First-principles data

Crystal; Symmetry; Functional; Remark; Maximum on-site magnetic moment [μB]; Saturation magnetization [T]; abs((N_↑ − N_↓)/(N_↑ + N_↓)) at E_F [%]; E(lowest non-FM order) − E(FM) [meV per magnetic atom]
monoclinic Li₃Ti₄O₉; Cm; r²SCAN; the magnetic order is undecided; 0.24; 0.07; 95; 5